DFT results

crystal & symmetry & functional & computed min. direct gap [eV] & experiment \\
\hline
Al2S3 & R-3c & DFT-LDA & 2.639 & Al2S3 (P61): band gap = 4.1 eV \\